DFT results

Calculations on ordered WSe1.5Te0.5 in P3m1 (P3m1 chemical order, 24% hetero-pairs) with rev-vdW-DF2 yield an energy per atom referenced to the P3m1-ordered phase with 6% unlike pairs of -0.008 meV atom⁻¹. With LDA, we obtain for ordered MoSe1.5Te0.5 in P-3m1 (remark: doubtful: it includes the strain energy of another functional's geometry) an energy per atom referenced to the P3m1-ordered phase with 6% unlike pairs of 1.194 meV atom⁻¹.